Formula & Space group & Functional & Result & observed \\
\hline
Rb2PbCuBr6 & C2/c & r2SCAN+rVV10 & calculated density 4.52 g/cm3; E_compound − E_competing phases 63 meV atom⁻¹; atomisation energy per atom 2.98 eV atom⁻¹ & - \\
zircon-type yttrium chromate(V) & - & r2SCAN+U & calculated density 4.31 g/cm3; E_compound − E_competing phases -25 meV atom⁻¹ & - \\
K3La2Sb3 & Cmcm & r2SCAN+rVV10 & calculated density 3.73 g/cm3; E_compound − E_competing phases 223 meV atom⁻¹; atomisation energy per atom 3.26 eV atom⁻¹ & - \\
hexagonal GST-225 & - & r2SCAN+rVV10 & calculated density 6.34 g/cm3; E_compound − E_competing phases 17 meV atom⁻¹; atomisation energy per atom 3.00 eV atom⁻¹ & density 6.35 g/cm³ (trigonal, single crystal, X-ray density) \\